Task: estimate the r²SCAN ΔSCF on r²SCAN+rVV10 geometries result for a surface O atom (bonded to Si, and to Hf of the adsorbate; 0.3 Å below the adsorbate-free surface's top heavy atom) beside the adsorbed product of the step O-HfCl3* + H → O-HfCl2* + HCl (earlier: HfCl4 binds at O-H and loses Cl as HCl) on α-cristobalite SiO2(101) with 4.9 single silanols per nm² (coverage 0.61 per nm²) (remark: its lab check passed, but had no case like this; the product may have lower forms).
Answer: BE(O 1s) relative to E_vac of the surface prior to adsorption (single-line experimental calibration) 536.92 eV, O 1s binding energy shift relative to the substrate peak -1.05 eV, O 1s initial-state shift vs. the substrate line -0.45 eV and core-hole screening contribution to the O 1s BE shift relative to the substrate signal -0.60 eV